Computed values

We ran HSE06 on r²SCAN geometries on an O atom (bonded to 1 In, 1 Ga and 1 Zn; 2.53 Å from the defect) at interstitial H (charge -1; as a hydroxyl; nearest metals Ga at 2.4 Å, Ga at 2.4 Å, Zn at 2.6 Å, Zn at 3.1 Å and Zn at 3.1 Å) in InGaZnO4 (amorphous) (remark: such values missed their lab check; a learned potential made the glass; metals trap two of the electrons, and in HSE06 such forms are almost never as stable as charge +1; includes a lasting rearrangement of the glass) and found that its ¹⁷O quadrupole coupling constant (C_Q) is 5.29 MHz.
We ran r²SCAN on tetragonal (P42/nmc) ZrO2 (clamped to the polar phase's (001) plane at +2% biaxial strain, in its own lowest orientation) (remark: the same calculation in r2SCAN+rVV10 missed its lab check; the tetragonal cell is distorted, and is tetragonal only on average) and found that its average low-frequency dielectric constant at constant strain is 18.8, its clamped out-of-plane static dielectric constant with the c axis lying in the film plane is 20.7, its smallest principal static relative permittivity, strain-clamped is 14.7, its middle eigenvalue of the static dielectric tensor at fixed strain is 20.4 and its largest principal static dielectric constant at fixed strain is 21.4.
When the etch step (*Ge)GeF3 + HF(g) + H2O(g) → *GeH + GeF4(g) + H2O(g) (HF breaking the last Ge-Ge back bond, with H2O as the proton's relay; once the site has reacted with 2 HF) on Si0.5Ge0.5(100)-(2×1), with one H on each dimer atom (1.22 nm² cell) is calculated with RPBE//r²SCAN+rVV10 (remark: r2SCAN+rVV10 missed its lab check on barriers; one random arrangement of the alloy), the Ea from the adsorbed state is 2.38 eV, the transition-state energy relative to the separated reactants is 2.07 eV and the reverse barrier from the adsorbed products is 0.88 eV.
When a surface Ta atom (bonded to 5 N, and to Cl of the adsorbate; 0.6 Å below the adsorbate-free surface's top heavy atom; one of 3 alike) beside reacted SiHCl3 (split into Cl2HSi (on Ta) and Cl (on Ta)) on distorted cubic TaN(100) without adsorbates (coverage 0.65 × 10¹⁴ cm⁻²) is calculated with RPBE ΔSCF on r²SCAN+rVV10 geometries (remark: its lab check passed, but had no case like this; the thin slab distorts; the surface is metastable, as it has a lower form; the slab is probably too thin, so it may be 0.4 eV off; other products may be lower), the binding energy offset of the tantalum 4f7/2 photoemission peak from the substrate's own peak is -0.04 eV.
When a substitutional Pd impurity at the Hf site (Pd(Hf)) in monoclinic hafnium oxide (P2_1/c) (N↑ − N↓ equivalent to 1 μB at q = -1 and 0 μB at q = -2, higher-lying local minimum at q = -2) is calculated with r²SCAN (remark: a lower electronic state was found; such values missed their lab check), the Franck–Condon relaxation energy in charge state -1 after a vertical transition from charge state -2 is 0.98 eV, the Huang–Rhys factor S for relaxation in charge state -1 from the geometry of charge state -2 is 24, the accepting-mode phonon energy ħΩ for charge state -1, along the -1/-2 configuration coordinate is 33 meV, the Franck–Condon relaxation energy in charge state -2 after a vertical transition from charge state -1 is 0.97 eV, the Huang–Rhys factor S for relaxation in charge state -2 from the geometry of charge state -1 is 26 and the accepting-mode phonon energy ħΩ for charge state -2, along the -1/-2 configuration coordinate is 31 meV.
We ran ωB97M-V//ωB97X-D3(BJ) on the gas-phase dissociative ionization e⁻ + Ti(SMe)4 → Ti(SMe)3 + SMe⁺ + 2 e⁻ (remark: not checked against measurements) and found that its thermochemical threshold at 0 K is 11.95 eV.
We ran harmonic transition-state theory on RPBE//rev-vdW-DF2 on the reaction Ni(CH2CHCH2)(Cp)* + O* → Ni(cyclo[CCHCHCHCH])(CH2CHCH2)* + OH* on Ni(111) (remark: a lower minimum lies just before the saddle) and found that its log10 k_fwd (s⁻¹ per site, unit coverages) at 200 °C is 3.7, its log10 k_fwd (s⁻¹ per site, unit coverages) at 300 °C is 5.3 and its log10 k_fwd (s⁻¹ per site, unit coverages) at 400 °C is 6.5.
We ran DD-r²SCAN on Mg on Al's site next to a vacancy of O in α-Al2O3 (R-3c) (in its lowest form at each charge) (remark: not checked against measurements) and found that its V_rel (q = -1, EF = VBM) is 2.9 Å³, its Ω_rel for q = -1 with EF at the conduction-band minimum is -5.1 Å³, its change in formation energy per unit tensile biaxial strain in the (001) plane for charge state -1 with the Fermi level at the valence band maximum is -171 meV/%, its strain derivative of the defect formation energy for uniaxial stress along [100] (tensile strain positive), charge state -1, EF at the VBM, minimum over defect orientations is -70 meV/% and its strain coefficient of the formation energy (tension positive) for uniaxial loading along [100] with free lateral relaxation, most positive over orientations, charge -1, Fermi level at EV is -54 meV/%.
We ran ωB97M-V//r²SCAN+rVV10 on the reaction H* + H* → H2(g) (recombinative desorption; both atoms leave one Si atom) with both atoms from the first of two neighbouring top atoms that aren't dimerised (SiH-H and SiH-H) on H-covered Si(001)-2×1 (2.36 nm² cell) (remark: not checked against measurements) and found that its reaction energy ΔEr to the isolated products is 1.89 eV and its energy change of reaction up to the adsorbed products is 2.05 eV.
We ran rev-vdW-DF2//r²SCAN+rVV10 on dicarbonyl(methylcyclopentadienyl)(nitrosyl)molybdenum adsorbed on a full inhibitor layer of acetic acid (bound by AcOH → C2H3O* + O* + ½ H2; 3.9 per nm²) on bare Mo(110) (1.54 nm² cell) (remark: not checked against measurements) and found that its molecular adsorption energy, E(surface + molecule) − E(surface) − E(molecule) is -0.63 eV.
We ran r²SCAN on r²SCAN+rVV10 geometries on the reaction Si-CH3 + NH3 → Si-NH2 + CH4 of one molecule with one Si-CH3 bond in organosilicate glass (SiCOH) with two methyl groups to three Si (modelled as Si27C18O45H54) (lowest found in a search over such bonds) (remark: barely checked against measurements; the glass is a bond-switching model; probably about 0.2 eV too low, to judge by coupled cluster on molecules) and found that its E(TS) − E(free molecule) − E(empty glass) is 1.98 eV.
When an interstitial K atom (K(i)) in bixbyite indium oxide (Ia-3) (in the energetically most favorable arrangement on its migration route) is calculated with PBEsol (remark: a rival form or path lies close; not checked against measurements), the V_rel (q = +1, EF = VBM) is 19.9 Å³ and the Ω_rel for q = +1 with EF at the conduction-band minimum is 25.2 Å³.